First-principles data

Compound; Method; Remark; Minimum activation energy over directions, referenced to bulk diffusion [eV]; Activation enthalpy of s·δ·D_gb relative to volume diffusion, lowest-energy direction [eV]
V diffusion along the (10-12)[1-210] symmetric tilt grain boundary in hcp Ru; DFT-PBEsol; "the same calculation in r2SCAN missed its lab check; may depend on the cell's width"; -1.17; -1.58
grain boundary diffusion of Ga along the Σ5 (210)[001] symmetric tilt grain boundary in fcc Cu; DFT-PBEsol; "the same calculation in r2SCAN missed its lab check; may depend on the cell's width"; -1.16; -1.38